Crystal & Symmetry & System & Method & Remark & Result \\
\hline
Ag2In2SSeTe2 & R3m & 1/1 superlattice & MS-PBEl & - & density of electronic states g(E) within roughly 0.4 eV on either side of the Fermi level 0.290 states/eV per atom \\
AuBaCu2Pt2 & Cccm & - & r2SCAN & - & density of electronic states g(E) within roughly 0.4 eV on either side of the Fermi level 0.380 states/eV per atom \\
Ni2PdPtSi2 & P4mm & 1/1 superlattice & LDA & - & density of electronic states g(E) within roughly 0.4 eV on either side of the Fermi level 0.186 states/eV per atom \\
AlFe2GaHf2Ir2 & P-4m2 & 1/1 superlattice & WC & - & density of electronic states g(E) within roughly 0.4 eV on either side of the Fermi level 0.301 states/eV per atom \\
Co2Cu2NbTi & P-3m1 & - & LDA & - & density of electronic states g(E) within roughly 0.4 eV on either side of the Fermi level 0.976 states/eV per atom \\
HfTi3 & P6_3/mmc & - & HSE06 & - & density of electronic states g(E) within roughly 0.4 eV on either side of the Fermi level 0.675 states/eV per atom \\
Fe3Pt4Ni & I4/mmm & - & HSE12 & doubtful: the cells may be in different spin or electronic states, so their differences needn't come from the stated change & density of electronic states g(E) within roughly 0.4 eV on either side of the Fermi level 0.329 states/eV per atom; spin polarization near E_F -41.39 %; max. atomic spin moment m_s 3.750 μ_B \\
STeU & P4/nmm & - & PBEsol & - & density of electronic states g(E) within roughly 0.4 eV on either side of the Fermi level 2.073 states/eV per atom; spin polarization near E_F 94.46 %; max. atomic spin moment m_s 2.035 μ_B \\